Simulation summary

* monoclinic HfO2, Hf-site vacancy neighboring substitutional S on the O site, charge -1, spin 1/2, on the O site with 3 Hf at a mean 2.08 Å, about C1 symmetry, nucleus: S with 1 O at 1.61 Å and 2 Hf at 2.77 to 3.30 Å, part of the defect and with the most spin: DD-PBE0 on HSE06 geometries (remark: this charge is never the stable one; the isotropic part lacks core polarization) A_iso(³³S) 33.0 MHz, ³³S anisotropic hf interaction constant b (A_parallel = a_iso + 2b) 71.9 MHz
* RuAl in Pm-3m, substitutional Be on the Al site, rich limits set by the pure elements or spontaneous vacancies, ignoring other compounds: optB86b-vdW on r²SCAN geometries (remark: not checked against measurements) Be impurity formation energy in the Ru-rich limit, referenced to bulk Be 0.11 eV, Be impurity formation energy in the Al-rich limit, referenced to bulk Be 1.37 eV
* α-Al2O3 in R-3c, Pd on Al's site, charge -2, spin 1/2, about C1 symmetry, nucleus: O with 3 Al at 1.78 to 1.89 Å and 1 Pd at 2.07 Å, 2.07 Å from the atom with the most spin: HSE06 Np↑ − Np↓ in the atom's PAW sphere 0.050 electrons
* CuCl (110) surface, reaction Cu(OiPr)* → Cu vacancy + Cu(OiPr)(g) at a top Cu atom (originally bonded to 3 Cl), 1.60 nm² cell: HSE06-D3(BJ)//r²SCAN+rVV10 (remark: not checked against measurements; the whole slab distorted, so it may not be the real surface) E_des of the etch product 3.39 eV
* SiFI3(ads) → SiFI2(ads) + I(ads) on tetragonal MoSi2(110) (Mo/Si termination): harmonic transition-state theory on optB88-vdW//rev-vdW-DF2 (remark: the same calculation in rev-vdW-DF2 missed its lab check on barriers; it probably has a faster way to split) log10 k_fwd (s⁻¹) at 200 °C 9.4, log10 k_fwd (s⁻¹) at 300 °C 10.0, log10 k_fwd (s⁻¹) at 400 °C 10.4, 300 °C reverse rate constant per site at unit coverages, log10(k/s⁻¹) 3.8, log10 of the reactive sticking coefficient at 300 °C 0.0
* reaction NbCp(CO)4(g) + 4 SiH3Cl(g) → NbSi2(s) + 2 SiH2Cl2(g) + 5/3 CH3CCH(g) + 4 CO(g) + 19/6 H2(g): CCSD(T) with measured sublimation enthalpies and rev-vdW-DF2's formation energy of the solid ΔH_rxn(298 K) 1.85 eV
* amorphous Hf2Si2O5N2 network, reaction Hf-O + HBr → Hf-Br + H-O of one molecule with one Hf-O bond, lowest found in a search over such bonds: r²SCAN on r²SCAN+rVV10 geometries (remark: barely checked against measurements; a learned potential made the glass; probably about 0.2 eV too low, to judge by coupled cluster on molecules; the search is unsure in glasses with a metal; the molecule may have easier ways to react; the attacked bond doesn't fully break) relative TS energy ΔETS (w.r.t. the gas-phase reactant and guest-free glass) 0.99 eV
* AlN(0001) with 0.75 F per top-layer Al atom, C atom (bonded to H and 2 C) of intact adsorbed acetylacetone (enol), coverage 1.00 per nm²: r²SCAN ΔSCF on r²SCAN+rVV10 geometries (remark: its lab check passed, but had no case like this; the slab has an unscreened polarization field; the slab's own field lowers the top's lines by roughly 0.55 eV against the substrate's; a bond of the surface opens) C 1s binding energy (referenced to the vacuum level of the adsorbate-free surface, calibrated to one measured line) 290.87 eV
* Au, vacancy-assisted diffusion of substitutional Nb on Au sites, path: the lowest for long-range travel: PBEsol (remark: this method missed its lab check) migration energy Em at ΔV/V0 = -1.5% (hydrostatic) 1.785 eV, migration energy Em at ΔV/V0 = +1.5% (hydrostatic) 1.692 eV, lowest migration barrier over all orientations under -2% biaxial strain in the (111) plane 1.792 eV, lowest migration barrier over all orientations under +2% biaxial strain in the (111) plane 1.751 eV, migration energy at -1% strain under uniaxial stress along [100], most favorable orientation 1.711 eV, migration energy at +1% strain under uniaxial stress along [100], most favorable orientation 1.672 eV
* bare Cu(100) substrate, ordered monolayer of the phosphonic acid C11H26NO3P (R-PO(OH)2 → RPO3H* + ½ H2, R = 11-aminoundecyl), 3.94 molecules per nm², 1 per cell: BEEF-vdW on rev-vdW-DF2 geometries (remark: this kind of calculation missed its lab check; such changes were mostly too negative) WF shift vs. uncoated substrate -2.17 eV
* third transition state in the aqueous cleavage of the Si-O bond of Si(OH)3-OGe(OH)3 (a cluster model of SiGe's oxide) by HF2⁻ with NH4⁺, 3 further explicit waters, etchant at 1 mol/L, its parts already together, associative path; at this point: Si-O breaks: ωB97M-V/SMD//B3LYP-D4 Wiberg bond index (WBI) for the Si-O bond to the departing group 0.23, q_IAO(central Si) 1.94 e, partial charge on the leaving oxygen from intrinsic atomic orbital analysis -0.83 e
* amorphous InGaZnO4 with a surface OH density of 6.9 nm⁻², Sn atom (in Br2HOSn; bonded to O and 2 Br, and to 3 O of the surface) of the adsorbed product of the step O-SnBr3* + H2O → O-SnBr2(OH)* + HBr (earlier: SnBr4 binds at O-H and loses Br as HBr), coverage 0.86 per nm²: r²SCAN+rVV10 (remark: one small patch, and a learned potential made the glass; the surface is metastable, as it has a lower form; the product may have lower forms) interatomic distance between bonded Sn and O atoms 2.14 angstrom, smallest bonded Sn–Br distance 2.50 angstrom, maximum Sn–Br bond length 2.54 angstrom, closest Sn–O contact distance to the surface 2.10 angstrom, longest Sn–O bond length to the surface 2.13 angstrom, height h above the top non-H atom of the adsorbate-free slab 0.3 angstrom
* vapor-phase conversion of ZrF4 and SiCl4 into ZrClF3 and SiCl3F by exchange of ligands: transition-state theory with Eckart tunneling on CCSD(T)//ωB97X-D3(BJ) (remark: not checked against measurements; part of the path wasn't followed, so the barrier may be higher; its basis overbinds saddles with such heavy atoms, so the barrier is probably too low) log₁₀ of the rate coefficient in cm³ molecule⁻¹ s⁻¹ at 100 °C in the high-pressure limit -21.4, log₁₀ of the rate coefficient in cm³ molecule⁻¹ s⁻¹ at 200 °C in the high-pressure limit -19.9, log₁₀ of the rate coefficient in cm³ molecule⁻¹ s⁻¹ at 300 °C in the high-pressure limit -18.9, log₁₀ of the rate coefficient in cm³ molecule⁻¹ s⁻¹ at 400 °C in the high-pressure limit -18.2
* amorphous Ga2O3, O atom (bonded to 3 Ga; 2.70 Å from the defect) at an O vacancy holding one H (charge +1; as H on metal; the missing O was bonded to 3 Ga; nearest metals Ga at 1.8 Å, Ga at 2.2 Å, Ga at 2.3 Å, Ga at 3.1 Å and Ga at 3.6 Å): r2SCAN (remark: such values missed their lab check; a learned potential made the glass) NQCC C_Q for ¹⁷O 4.68 MHz, asymmetry parameter of the nuclear quadrupole interaction 0.35
* H_i point defect near the interface of a-Al2O3 on a-Si3N4, 0.5 Å into the amorphous Al2O3 from interface 2, bonded to 1 O at charge +1, bonded to 2 Al at charge -1: r2SCAN (remark: one site in one model; one charge is only metastable; the H stays a proton, with its electrons on the stack's own atoms; its depth differs with its charge; the same calculation in HSE06 missed its lab check) E(+1/0) − EV, with EV of amorphous Si3N4 2.99 eV, E(0/-1) − EV, with EV of amorphous Si3N4 -0.74 eV
* Aurivillius-phase SrBi2Ta2O9 in Cmc2_1, substitutional Ir on the Ta site, with the pure elements as reservoirs: HSE06 (remark: a hybrid suits this metal reservoir poorly; not checked against measurements) ΔHf (EF = E_VBM + Eg/2) 8.72 eV, equilibrium charge state for a mid-gap Fermi level 0.00 e, charge-state +4 formation energy (EF at the VB maximum) 5.71 eV, charge-state +1 formation energy (EF at the VB maximum) 7.54 eV, charge-state 0 formation energy (EF at the VB maximum) 8.72 eV, charge-state -1 formation energy (EF at the VB maximum) 10.71 eV